Calculated properties

Compound & Space group & System & Method & Result & expt. \\
\hline
ScInAlN₃ & P3m1, no. 156 & +1% biaxial strain in the (0001) plane, other dimensions held & GGA-PBEsol & minimum optical phonon frequency ω_min at the Γ point (imaginary modes negative) 127.7 cm^-1; ε∞ (isotropic average) 8.334; isotropically averaged refractive index n(λ → ∞) 2.887; optical anisotropy Δn (ne − no) -0.014 & - \\
CdAl₂SnO₆ & P-3m1, no. 164 & - & MACE-MPA-0+D3(BJ) (machine-learned potential) & minimum optical phonon frequency ω_min at the Γ point (imaginary modes negative) 64.04 cm^-1 & - \\
PbSiCl₆ & C2, no. 5 & - & MACE-MPA-0+D3(BJ) (machine-learned potential) & minimum optical phonon frequency ω_min at the Γ point (imaginary modes negative) -42.34 cm^-1 & - \\
LuTiAl₂O₆ & P4/mmm, no. 123 & - & SevenNet-0 (machine-learned potential) & minimum optical phonon frequency ω_min at the Γ point (imaginary modes negative) -362.2 cm^-1 & - \\
In3PSb2 & I-4m2 & - & PET-MAD-S 1.6 (machine-learned potential) & minimum optical phonon frequency ω_min at the Γ point (imaginary modes negative) 42.92 cm^-1 & - \\
Ru₃Cu₃Al₂ & R-3m, no. 166 & - & PET-OMat-S (machine-learned potential) & minimum optical phonon frequency ω_min at the Γ point (imaginary modes negative) 106.6 cm^-1 & - \\
2H-GaS & - & -2.25% biaxial strain in the (0001) plane, other dimensions held & DFT-LDA & minimum optical phonon frequency ω_min at the Γ point (imaginary modes negative) 18.98 cm^-1 & - \\
Pt₂ZnAg & P4/mmm, no. 123 & -3% biaxial strain in the (001) plane, other dimensions held & GGA-PBE & minimum optical phonon frequency ω_min at the Γ point (imaginary modes negative) 108.6 cm^-1 & - \\
HfSSe & - & two-dimensional (2D) nanosheet & PW91 & minimum optical phonon frequency ω_min at the Γ point (imaginary modes negative) 102.1 cm^-1 & - \\
SiSe2 & Ibam & -1.5% biaxial strain in the (100) plane & PBE+D3(BJ) & minimum optical phonon frequency ω_min at the Γ point (imaginary modes negative) 56.59 cm^-1; ε∞ (isotropic average) 5.790; isotropically averaged refractive index n(λ → ∞) 2.406 & - \\
rutile TiO₂ & P4₂/mnm, no. 136 & +1.5% biaxial strain in the (001) plane & GGA-PBE & minimum optical phonon frequency ω_min at the Γ point (imaginary modes negative) -124.8 cm^-1; ε∞ (isotropic average) 7.828; isotropically averaged refractive index n(λ → ∞) 2.798 & unstrained TiO2 (rutile, P42/mnm): electronic permittivity 7.37 (weighted mean over directions), refractive index 2.76 (powder) \\
Ti₂Pt₂GeSi & Pmn2₁, no. 31 & - & SevenNet-0 (machine-learned potential) & minimum optical phonon frequency ω_min at the Γ point (imaginary modes negative) 36.27 cm^-1 & - \\
Ga₂AlN₃ & P3m1, no. 156 & +4.5% biaxial strain in the (0001) plane, other dimensions held & GGA-PBEsol & minimum optical phonon frequency ω_min at the Γ point (imaginary modes negative) 123.3 cm^-1 & - \\
PbAl₂ZrO₆ & P4/mmm, no. 123 & - & GGA-PBEsol & minimum optical phonon frequency ω_min at the Γ point (imaginary modes negative) -250.2 cm^-1 & - \\
Na4AsBr & I4/mmm & -3% biaxial strain in the (001) plane & vdW-DF-C09 & minimum optical phonon frequency ω_min at the Γ point (imaginary modes negative) 35.59 cm^-1 & - \\
ordered GaP₀.₅As₀.₅ & P3m1, no. 156 & -3% biaxial strain in the (0001) plane & GGA-PBEsol & minimum optical phonon frequency ω_min at the Γ point (imaginary modes negative) 61.71 cm^-1 & - \\